At the r2SCAN+rVV10 level, a single W adatom on Cu(111) with Au in a quarter of its top layer (remark: this method missed its lab check on metal adatoms; the added element's arrangement is assumed) shows an adsorption energy relative to the free atom (negative = bound) of -3.164 eV.

At the HSE06 on HSE06+D3(BJ) geometries level, an O atom (bonded to 3 Hf at 1.99 to 2.08 Å; 4.4 Å from the defect's centre; 4.1 Å into the amorphous HfO2 from the other interface) at an O vacancy (charge 0; 6.2 Å into the amorphous HfO2 from the interface) in a stack of a-HfO2/1L-WS2 heterostructure (remark: one small model of the interface) shows a q_IAO(O) in the ground state of -0.74 e.